First-principles data

## green phase BaLu₂CuO₅
r2SCAN+U results
copper 3d occupation number per atom: 9.2
mean energy of the filled copper 3d states measured from the valence band edge: -3.63 eV
oxygen 2p occupation number per atom: 5.1
mean energy of the filled oxygen 2p states measured from the valence band edge: -2.19 eV